Simulation summary

Q: What does DFT-r2SCAN give for TiGeSb (P4/nmm, No. 129)?
A: The C11 is 206 GPa, the C12 is 70.4 GPa, the C13 is 48.9 GPa, the C33 is 219 GPa, the C44 is 83.9 GPa and the C66 is 109 GPa.

Q: What does DFT-r2SCAN give for Y2GaAl2 (C2/m)?
A: The C44 is 74.4 GPa, the C55 is 43.2 GPa, the C66 is 55.8 GPa, the C15 is 2.6 GPa, the C25 is 0.5 GPa and the C35 is 4.6 GPa.

Task: estimate the r2SCAN+rVV10 result for C4H17N2O12P3Zn2 (Pc, No. 7).
Answer: C11 72.4 GPa, C12 26.7 GPa, C13 37.8 GPa, C22 52.3 GPa, C23 27.4 GPa and C33 59.4 GPa

Task: estimate the r2SCAN+U result for MnWF6 (R-3) (remark: elastically unstable).
Answer: C11 1.5 GPa, C12 22.1 GPa, C13 17.4 GPa, C33 62.4 GPa, C44 18.2 GPa and C14 -3.5 GPa

Q: What does DFT-r2SCAN give for La3Ir2Ga4 (C2/m)?
A: The C11 is 129 GPa, the C12 is 70.0 GPa, the C13 is 48.8 GPa, the C22 is 135 GPa, the C23 is 70.4 GPa and the C33 is 112 GPa.

Q: What does r2SCAN+U give for Ba2Cu2FeF12 (P-1, No. 2)?
A: The C44 is 35.4 GPa, the C55 is 35.9 GPa, the C66 is 29.7 GPa, the C14 is -4.4 GPa, the C15 is 2.8 GPa and the C16 is 7.6 GPa.

Q: What does r2SCAN+rVV10 give for C4H22Cl3O10Pr (P-1, No. 2)?
A: The C45 is -2.9 GPa, the C46 is -1.7 GPa and the C56 is 1.2 GPa.

Q: What does DFT-r2SCAN give for LaRhGa2Si (Imm2, No. 44)?
A: The C11 is 162 GPa, the C12 is 70.6 GPa, the C13 is 87.5 GPa, the C22 is 168 GPa, the C23 is 86.9 GPa and the C33 is 163 GPa.

Task: estimate the DFT-r2SCAN result for Sr2ZrRuO6 (Fm-3m, No. 225).
Answer: C11 353 GPa, C12 93.1 GPa and C44 65.4 GPa

Q: What does r2SCAN+rVV10 give for Zr4PTe4 (C2/m)?
A: The C11 is 109 GPa, the C12 is 45.6 GPa, the C13 is 28.3 GPa, the C22 is 129 GPa, the C23 is 17.5 GPa and the C33 is 132 GPa.

Task: estimate the DFT-r2SCAN result for AgTe2F9 (P-1, No. 2).
Answer: C44 15.2 GPa, C55 12.3 GPa, C66 12.7 GPa, C14 4.9 GPa, C15 2.1 GPa and C16 -0.5 GPa

Task: estimate the DFT-r2SCAN result for Ca2Rh (C2/m, No. 12).
Answer: C11 42.3 GPa, C12 31.9 GPa, C13 26.7 GPa, C22 68.9 GPa, C23 34.6 GPa and C33 54.5 GPa

Task: estimate the DFT-r2SCAN result for tungsten diphosphide (C2/m, No. 12).
Answer: C44 120 GPa, C55 133 GPa, C66 122 GPa, C15 -18.5 GPa, C25 -4.9 GPa and C35 13.8 GPa

Q: What does r2SCAN+rVV10 give for (NH4)2C8O4F4 (C2/m, No. 12)?
A: The C46 is 0.4 GPa.

Task: estimate the DFT-r2SCAN result for Zr5Sb3As (P6_3/mcm, No. 193).
Answer: C11 211 GPa, C12 86.8 GPa, C13 82.7 GPa, C33 154 GPa and C44 58.7 GPa

Task: estimate the DFT-r2SCAN result for ScInO3 (R-3, No. 148).
Answer: C11 313 GPa, C12 159 GPa, C13 120 GPa, C33 248 GPa, C44 77.6 GPa and C14 9.5 GPa

Q: What does DFT-r2SCAN give for Y2AgIn (P4/mmm)?
A: The C11 is 117 GPa, the C12 is 29.4 GPa, the C13 is 55.8 GPa, the C33 is 88.6 GPa, the C44 is 44.0 GPa and the C66 is 20.6 GPa.

Task: estimate the r2SCAN+rVV10 result for Y2ScIn3Se6 (C2/m).
Answer: C46 10.9 GPa

Q: What does r2SCAN+U give for CuFe2V3O12 (P-1)?
A: The C45 is -1.6 GPa, the C46 is -3.5 GPa and the C56 is 4.2 GPa.

Task: estimate the r2SCAN+rVV10 result for Y6Te2Se (C2/m).
Answer: C44 48.7 GPa, C55 31.3 GPa, C66 58.1 GPa, C15 -5.7 GPa, C25 -4.1 GPa and C35 9.6 GPa

Q: What does DFT-r2SCAN give for Sr3ZnAl3 (C2/m, No. 12)?
A: The C11 is 54.7 GPa, the C12 is 20.2 GPa, the C13 is 21.3 GPa, the C22 is 55.7 GPa, the C23 is 16.2 GPa and the C33 is 86.8 GPa.

Task: estimate the DFT-r2SCAN result for SrAuScSe3 (P2_1/m, No. 11).
Answer: C46 0.8 GPa

Task: estimate the r2SCAN+rVV10 result for C12H32Cl2MgN4O6 (P-1).
Answer: C44 5.2 GPa, C55 8.2 GPa, C66 6.1 GPa, C14 0.0 GPa, C15 3.6 GPa and C16 -1.4 GPa

Task: estimate the r2SCAN+rVV10 result for Ba2LaGaS5 (Cmc2_1, No. 36).
Answer: C44 18.4 GPa, C55 35.8 GPa and C66 26.7 GPa

Q: What does DFT-r2SCAN give for AsPO5 (P2_12_12_1, No. 19)?
A: The C44 is 98.5 GPa, the C55 is 102 GPa and the C66 is 104 GPa.

Task: estimate the r2SCAN+rVV10 result for (H3O)AsF6 (P-1).
Answer: C24 -5.9 GPa, C25 -0.9 GPa, C26 -0.8 GPa, C34 -4.6 GPa, C35 -10.0 GPa and C36 3.7 GPa

Task: estimate the r2SCAN+U result for MgFeGa4O8 (Cm, No. 8).
Answer: C44 27.9 GPa, C55 31.4 GPa, C66 89.6 GPa, C15 -21.4 GPa, C25 20.2 GPa and C35 1.2 GPa

Q: What does r2SCAN+rVV10 give for Mo2Te3Se (P3m1)?
A: The C11 is 141 GPa, the C12 is 34.3 GPa, the C13 is 11.7 GPa, the C33 is 45.9 GPa, the C44 is 17.5 GPa and the C14 is 0.1 GPa.

Task: estimate the DFT-r2SCAN result for LuRhSn (P-62m, No. 189).
Answer: C11 200 GPa, C12 89.5 GPa, C13 102 GPa, C33 135 GPa and C44 60.9 GPa

Task: estimate the DFT-r2SCAN result for Ba2PdIn3 (Cm, No. 8).
Answer: C11 43.8 GPa, C12 29.9 GPa, C13 21.5 GPa, C22 74.4 GPa, C23 29.9 GPa and C33 64.8 GPa

Task: estimate the DFT-r2SCAN result for SrAu2In6 (P4/mmm, No. 123) (remark: elastically unstable).
Answer: C11 64.7 GPa, C12 50.6 GPa, C13 41.3 GPa, C33 75.3 GPa, C44 -25.9 GPa and C66 11.4 GPa

Q: What does DFT-r2SCAN give for YZr2Ni (P4mm, No. 99)?
A: The C11 is 165 GPa, the C12 is 36.5 GPa, the C13 is 58.2 GPa, the C33 is 115 GPa, the C44 is 37.0 GPa and the C66 is 23.2 GPa.